Formula	Symmetry	Theory	Remark	Electron effective mass [mₑ]
F6 H1 Si1 Tl1	P1	DFT-PBEsol	doubtful	0.83
Sn2 Sr1 Te3	P$\bar{3}$m1	MS0	-	0.18
LuInSi2O7	C2	DFT (r2SCAN)	-	0.46
F6 Ta1 Tl1	Fm$\bar{3}$m	DFT (r2SCAN)	doubtful: two programs disagree under PBEsol	3.60
In2 Li2 S1 Te3	C2	hybrid DFT (HSE06)	-	0.24
Ge1 Mg3 O8 Zn3	C2/m	r²SCAN+D3(BJ)-ATM	-	0.30
Ag2 Au1 Te4 Ti1 Tl1	P$\bar{4}$2m	DFT-PBEsol	-	1.09
ScInY2N4	C2/m	TPSS	-	0.37
Ag2HgCl3I	P1	DFT (LDA)	-	0.26
Al3AsSb2	P3m1	DFT (LDA)	-	0.09
As4 Mg1 O8	P$\bar{1}$	r²SCAN+D3(BJ)-ATM	-	0.94
La1 Li1 Te2	R$\bar{3}$m	DFT-PBEsol	-	0.38
Ag2 Bi2 O2 S1 Se1	P4mm	r²SCAN+rVV10	-	0.23
In2 S1 Te1	Pmn2$_1$	TASK	-	0.20
Cl6 Cs2 Ir1 Na1	P$\bar{3}$m1	MS-PBEl	doubtful	1.89
Al1 B2 In1 P4	Pmm2	DFT-PBEsol	doubtful	0.47
Be2 Cd1 Se4 Zn1	R3m	hybrid DFT (HSE06)	-	0.18
Br1 Cl2 I3 Y2	P1	r²SCAN+D3(BJ)	doubtful	1.39
Ag1 F6 Sn1 Tl1	P312	DFT (r2SCAN)	-	0.66
B2 Li1 Mg2 N4 Na1	C222	BLYP	-	0.48
F2 H4 K1 Na5	Cm	r²SCAN+D3(BJ)	-	0.57
Ca2 O4 Pt1	Imma	MVS	-	1.11
Al1 Ga2 N5 Y2	R$\bar{3}$m	MGGAC	-	0.39
MgAl2HfN4	P2/m	hybrid DFT (HSE06)	-	0.36
FrKCl2	R-3m	vdW-DF2	-	0.39
Al2 In1 Lu1 O6	P$\bar{3}$m1	r²SCAN+rVV10	-	0.40
Bi1 Cu1 Se2	R3m	hybrid DFT (HSE06)	-	0.12
Ac1 H1 Na1 Sb1	P$\bar{6}$m2	DFT (r2SCAN)	-	0.27
C2 O6 Rb1 Sc1	R$\bar{3}$	DFT (r2SCAN)	-	1.17
CaSc2HfO6	R-3	DFT-PBEsol	-	1.47
Ag3 Sb1 Te3	R3c	mTASK	-	0.37
BeCdZn4S2TeSe3	P1	r²SCAN+D3(BJ)	-	0.17